First-principles data

Task: estimate the r2SCAN result for IrGa2O6 (space group Pnnm) (-1% uniaxial strain along [100]).
Answer: longest distance from Ir to its first shell of neighbours 1.957 Å and mean transverse strain 0.208 %

Q: What does r2SCAN give for monoclinic Hf2TiIrO8 (space group C2/m) (under biaxial strain of -1.5% in the (001) plane)?
A: The longest distance from Ir to its first shell of neighbours is 2.043 Å and the strain normal to the (001) plane is 2.004 %.

Q: What does PBEsol give for monoclinic Co2Ag2Ir3 (space group Cm) (under biaxial strain of -1.6% in the (001) plane)?
A: The longest distance from Ir to its first shell of neighbours is 3.232 Å and the strain normal to the (001) plane is 1.794 %.

Q: What does r2SCAN give for monoclinic Ba2Ir3O8 (space group C2/m) (under biaxial strain of +2.4% in the (001) plane)?
A: The longest distance from Ir to its first shell of neighbours is 2.118 Å and the strain normal to the (001) plane is -2.416 %.